Computed values

| compound | space group | system | theory | remark | average DOS within approximately ±0.4 eV of the Fermi level [states/eV per atom] |
|---|---|---|---|---|---|
| WMo2ReS8 | Pmm2 | -0.75% uniaxial strain along [001] | PBE+D3(BJ) | doubtful: the average over energy may be far from the value at the Fermi level itself, and can even change the other way | 0.239 |